Computed values

r2SCAN run on Pt2Fe, slab model of the (10-10) surface, approximately 13 Å thick finished: D(E) averaged from about 0.2 eV below to about 0.2 eV above EF = 0.668 states/eV per atom, spin polarization near EF = -55.10 %, maximum spin magnetic moment on a single atom = 3.463 μB
BEEF-vdW run on YZr2Zn in P4mm (remark: doubtful: it includes the strain energy of another functional's geometry) finished: heat of formation = -0.11 eV/atom
r2SCAN+D3(BJ) run on ZnS2C2O6F6 in R-3, No. 148, 2D form, 1L finished: theoretical electronic band gap = 6.70 eV
PBEsol run on NaGeSb in P63mc finished: arithmetic mean of the Voigt and Reuss shear moduli = 17.16 GPa, VRH-averaged elastic modulus E = 43.18 GPa, elastic constant C11 = 68.18 GPa, elastic constant C12 = 18.63 GPa, elastic constant C13 = 17.40 GPa, elastic constant C33 = 36.39 GPa
r2SCAN+rVV10 run on AlIn4N2As3 in R3m, No. 160 finished: heat of formation = -0.18 eV/atom
MACE-MPA-0 (machine-learned potential) run on W2VGe3Si3 in I4mm, No. 107 finished: elastic constant C44 = 119.1 GPa, Poisson's ratio νH in the Hill approximation = 0.217, longitudinal wave speed cL in a polycrystal = 6.218 km s⁻¹, polycrystalline transverse sound velocity = 3.738 km s⁻¹, ΘD (elastic) = 508.3 K
HSE06 run on ordered Mg0.5Cd0.5Se in Cm, No. 8, substitutional bromine on the selenium site (site 5 of 6), site fraction 1/18 finished: theoretical widest band gap in the vicinity of the Fermi level = 2.274 eV, theoretical energy of the lowest unoccupied state relative to the highest occupied state = 0.000 eV
LDA run on BiSO in I4/mmm, neutral O vacancy, 30-atom cell, from the pure elements (remark: doubtful: it includes the strain energy of another functional's geometry) finished: ΔEf = 3.73 eV